Computed values

Calculations on oxygen vacancy with incorporated hydrogen near the interface between amorphous HfO2 and the amorphous SiO2 beneath it (1.2 angstroms inside the HfO2 (amorphous) from interface 1) with DFT-r2SCAN (remark: one site in one model; a metastable level in HSE06; the glass itself may hold the carrier; the passivant doesn't stay bonded at the defect; includes a wider rearrangement of the stack; the same calculation in HSE06 missed its lab check) yield a transition level above valence band of amorphous HfO2 (+3/+2) of 3.80 eV.
Calculations on near-interfacial V_O in an amorphous HfO2/Al2O3 bilayer, both layers amorphous (1.7 Å from interface 2 in a-HfO2, coordinated by 1 Al and 2 Hf) with DFT-r2SCAN (remark: one site in one model; includes a wider rearrangement of the stack; the carrier is trapped on other atoms nearby; not converged with the cell's size; a lower structure may be missing; the same calculation in HSE06 missed its lab check) yield a transition level above valence band of amorphous HfO2 (+2/+1) of 3.35 eV.